SevenNet-l3i5 (machine-learned potential) run on MoAl2 in No. 65 finished: Hill shear modulus = 42.86 GPa, VRH-averaged elastic modulus E = 116.6 GPa, VRH Poisson's ratio = 0.360, polycrystalline longitudinal sound velocity = 6.001 km s⁻¹, speed of sound (shear waves, polycrystal) = 2.806 km s⁻¹, θD from elastic constants = 379.3 K
r²SCAN+D4 run on CdMgHg2STe3 in No. 6 finished: Hill shear modulus = 13.69 GPa, VRH-averaged elastic modulus E = 37.19 GPa, highest Gamma-point phonon wavenumber of the calculated cell = 337.4 cm^-1, E_mix (ref. CdHg3STe3 and CdMg3STe3, both Pmm2) = 13.36 meV per atom, VRH Poisson's ratio = 0.358, polycrystalline longitudinal sound velocity = 3.165 km s⁻¹
PET-MAD-S 1.6 (machine-learned potential) run on HfTiSi4 in No. 38 finished: Hill shear modulus = 96.13 GPa, VRH-averaged elastic modulus E = 231.4 GPa
MACE-MPA-0 (machine-learned potential) run on IrCo in C2/m finished: Hill shear modulus = 156.2 GPa, VRH-averaged elastic modulus E = 392.6 GPa, VRH Poisson's ratio = 0.257, polycrystalline longitudinal sound velocity = 5.439 km s⁻¹, speed of sound (shear waves, polycrystal) = 3.109 km s⁻¹, θD from elastic constants = 438.4 K
PET-OMat-S (machine-learned potential) run on TiMoAl6 in No. 12 finished: Hill shear modulus = 88.72 GPa, VRH-averaged elastic modulus E = 213.8 GPa
DFT-PBE run on InAlO3 in No. 74 finished: Hill shear modulus = 98.94 GPa, VRH-averaged elastic modulus E = 251.1 GPa
SevenNet-0 (machine-learned potential) run on BaGa3Sn2 in No. 164 finished: Hill shear modulus = 4.20 GPa, VRH-averaged elastic modulus E = 12.08 GPa, highest Gamma-point phonon wavenumber of the calculated cell = 108.6 cm^-1, E_mix (ref. BaSn5 and BaGa5, both P6/mmm) = 24.58 meV per atom, VRH Poisson's ratio = 0.438, polycrystalline longitudinal sound velocity = 2.515 km s⁻¹
PET-OMat-S (machine-learned potential) run on In3Ga4AlN8 in No. 6 finished: Hill shear modulus = 81.65 GPa, VRH-averaged elastic modulus E = 206.7 GPa, VRH Poisson's ratio = 0.266, empirical Vickers hardness estimate = 12.33 GPa